DFT results

| Formula | Symmetry | Method | Result |
|---|---|---|---|
| Ca-Ag-Zn compound Ca$_{3}$Ag$_{2}$Zn | P4/mmm, No. 123 | r²SCAN | 11 component of the elastic stiffness tensor in Voigt notation 59.4 GPa; 12 component of the elastic stiffness tensor in Voigt notation 30.3 GPa; 13 component of the elastic stiffness tensor in Voigt notation 28.6 GPa; 33 component of the elastic stiffness tensor in Voigt notation 58.0 GPa; 44 component of the elastic stiffness tensor in Voigt notation 15.5 GPa; 66 component of the elastic stiffness tensor in Voigt notation 23.9 GPa |
| Zr-Au-Ga compound Zr$_{2}$AuGa$_{3}$ | Cm, No. 8 | r²SCAN | 11 component of the elastic stiffness tensor in Voigt notation 197 GPa; 12 component of the elastic stiffness tensor in Voigt notation 112 GPa; 13 component of the elastic stiffness tensor in Voigt notation 61.9 GPa; 22 component of the elastic stiffness tensor in Voigt notation 185 GPa; 23 component of the elastic stiffness tensor in Voigt notation 123 GPa; 33 component of the elastic stiffness tensor in Voigt notation 201 GPa |
| Rb2ZnI4 | P21/m | r2SCAN+rVV10 | 44 component of the elastic stiffness tensor in Voigt notation 5.8 GPa; 55 component of the elastic stiffness tensor in Voigt notation 7.8 GPa; 66 component of the elastic stiffness tensor in Voigt notation 1.4 GPa; 15 component of the elastic stiffness tensor in Voigt notation -5.2 GPa; 25 component of the elastic stiffness tensor in Voigt notation 0.6 GPa; 35 component of the elastic stiffness tensor in Voigt notation 3.1 GPa |
| Mg-Pt compound Mg$_{3}$Pt$_{2}$ | Immm, No. 71 | r²SCAN | 11 component of the elastic stiffness tensor in Voigt notation 174 GPa; 12 component of the elastic stiffness tensor in Voigt notation 77.0 GPa; 13 component of the elastic stiffness tensor in Voigt notation 64.1 GPa; 22 component of the elastic stiffness tensor in Voigt notation 238 GPa; 23 component of the elastic stiffness tensor in Voigt notation 55.9 GPa; 33 component of the elastic stiffness tensor in Voigt notation 127 GPa |
| Cu$_{3}$ZnV$_{4}$O$_{14}$ (copper zinc vanadium oxide) | P1, No. 1 | r²SCAN | 11 component of the elastic stiffness tensor in Voigt notation 98.3 GPa; 12 component of the elastic stiffness tensor in Voigt notation 62.5 GPa; 13 component of the elastic stiffness tensor in Voigt notation 65.5 GPa; 22 component of the elastic stiffness tensor in Voigt notation 103 GPa; 23 component of the elastic stiffness tensor in Voigt notation 71.3 GPa; 33 component of the elastic stiffness tensor in Voigt notation 159 GPa |
| Ni$_{8}$Pt$_{2}$Si (nickel platinum silicide) | C2/m, No. 12 | r²SCAN | 11 component of the elastic stiffness tensor in Voigt notation 346 GPa; 12 component of the elastic stiffness tensor in Voigt notation 195 GPa; 13 component of the elastic stiffness tensor in Voigt notation 131 GPa; 22 component of the elastic stiffness tensor in Voigt notation 302 GPa; 23 component of the elastic stiffness tensor in Voigt notation 201 GPa; 33 component of the elastic stiffness tensor in Voigt notation 359 GPa |
| Pd-Cu-Ag compound Pd$_{6}$CuAg$_{2}$ | C2/m, No. 12 | r²SCAN | 46 component of the elastic stiffness tensor in Voigt notation 1.0 GPa |
| Rb3AuGe4 | Pmmn | r²SCAN | 11 component of the elastic stiffness tensor in Voigt notation 32.4 GPa; 12 component of the elastic stiffness tensor in Voigt notation 11.5 GPa; 13 component of the elastic stiffness tensor in Voigt notation 8.9 GPa; 22 component of the elastic stiffness tensor in Voigt notation 26.3 GPa; 23 component of the elastic stiffness tensor in Voigt notation 9.2 GPa; 33 component of the elastic stiffness tensor in Voigt notation 79.3 GPa |
| Y-Co-Ga compound Y$_{2}$Co$_{3}$Ga$_{9}$ | Cmcm, No. 63 | r²SCAN | 44 component of the elastic stiffness tensor in Voigt notation 82.2 GPa; 55 component of the elastic stiffness tensor in Voigt notation 78.3 GPa; 66 component of the elastic stiffness tensor in Voigt notation 68.4 GPa |
| vanadia (V$_{2}$O$_{5}$) | C2/m, No. 12 | r2SCAN+rVV10 | 44 component of the elastic stiffness tensor in Voigt notation 34.2 GPa; 55 component of the elastic stiffness tensor in Voigt notation 43.5 GPa; 66 component of the elastic stiffness tensor in Voigt notation 47.8 GPa; 15 component of the elastic stiffness tensor in Voigt notation 8.7 GPa; 25 component of the elastic stiffness tensor in Voigt notation -3.9 GPa; 35 component of the elastic stiffness tensor in Voigt notation -2.9 GPa |
| ScMg15 | P-6m2 | r²SCAN | 11 component of the elastic stiffness tensor in Voigt notation 69.8 GPa; 12 component of the elastic stiffness tensor in Voigt notation 35.1 GPa; 13 component of the elastic stiffness tensor in Voigt notation 17.3 GPa; 33 component of the elastic stiffness tensor in Voigt notation 90.4 GPa; 44 component of the elastic stiffness tensor in Voigt notation 24.1 GPa |
| Na-Au-In compound NaAuIn$_{2}$ | Cmcm, No. 63 | r²SCAN | 11 component of the elastic stiffness tensor in Voigt notation 79.0 GPa; 12 component of the elastic stiffness tensor in Voigt notation 36.2 GPa; 13 component of the elastic stiffness tensor in Voigt notation 46.3 GPa; 22 component of the elastic stiffness tensor in Voigt notation 72.1 GPa; 23 component of the elastic stiffness tensor in Voigt notation 35.7 GPa; 33 component of the elastic stiffness tensor in Voigt notation 86.7 GPa |